Calculations on the (120) surface of MnCoSi2 (P21) with DFT-r2SCAN yield a specific surface energy of 1.87 J m⁻².
With DFT-r2SCAN, we obtain for TaSiN₃ (C2/m) a volume per atom of 10.8 Å³/atom.
With HSEsol, we obtain for Ba₃In₂P₄ (C2/c) a calculated smallest direct band-gap energy Eg,dir of 1.76 eV, a calculated E_gap with SO coupling of 1.76 eV, a density of 4.82 g/cm³ and a ΔE vs. competing phases of -21 meV/atom.
With DFT-r2SCAN, we obtain for CrN₂ (P6̄m2) a formation energy of -0.33 eV per atom.
Calculations on alpha-CrF4 (P42/mnm) with r2SCAN+U+rVV10 yield a shear modulus of elasticity of 27 GPa and a Young's modulus E of 64 GPa.
With DFT-r2SCAN, we obtain for ErRu₃O₉ (R3̄m) a formation energy of -1.58 eV per atom.
With DFT-HSE06, we obtain for MgNi₄CrO₇ (C2/m) a site magnetic moment (max.) of 2.43 Bohr magnetons, a magnetization of 0.00 T and a magnetic energy difference ΔE = E_other − EFM (lowest-energy other order) of -63 meV per magnetic atom.
With DFT-r2SCAN, we obtain for TiNi (Pnma) a shear modulus of elasticity of 58.2 GPa and a Young's modulus E of 155 GPa. In experiments on TiNi (austenite, Pm-3m), the Young's modulus is 83 GPa (approximate value). In experiments on TiNi (phase not stated), the shear modulus is 27 GPa (parent (austenite) phase).